Task: estimate the r2SCAN result for monoclinic ordered K0.5Na0.5MgSi2O5F [C2, no. 5].
Answer: formation energy -3.08 eV/atom

Q: What does r2SCAN give for tetragonal CuGa2AsSe2 [I-4m2, no. 119]?
A: The shear modulus is 36 GPa and the Young's modulus is 92 GPa.

Task: estimate the HSE06 result for trigonal SrGeTeO6 [P312, no. 149].
Answer: calculated band gap 5.18 eV

Task: estimate the r2SCAN result for monoclinic ordered In0.5Ga0.5AlO3 [Cm, no. 8].
Answer: bulk modulus 173 GPa

Task: estimate the r2SCAN result for tetragonal Fe7Al [P4/mmm, no. 123].
Answer: density 7.16 g/cm³, cohesive energy 4.57 eV/atom and states at Fermi level 0.525 per eV per atom

Q: What does r2SCAN give for Zr2Rh5Ga [Pbam]?
A: The density is 10.43 g/cm³, the energy above competing phases is -61 meV/atom, the cohesive energy is 6.08 eV/atom and the states at Fermi level is 0.55 per eV per atom.

Task: estimate the r2SCAN result for a (1 0 0) slab of orthorhombic BaCu2SnSe4 [Ama2, no. 40] (remark: about 0.9 eV more on a face of like energy).
Answer: semilocal electron affinity 2.98 eV and semilocal ionisation energy 3.81 eV

Q: What does r2SCAN give for D019 ZrNi3?
A: The shear modulus is 77 GPa and the Young's modulus is 204 GPa.